Computed values

Si: silicon with 2 Cu and 1 H added, in charge state −1, structure 11902f / PBEsol / energy relative to the starting structure: 0.45 eV